P4_2/mnm titanium dioxide (100)/Cmce LaOS (201) junction / r2SCAN+rVV10 / work of separation 1.02 J/m² / minimum interfacial distance 1.78 Å / interface dipole potential step ΔV 1.72 eV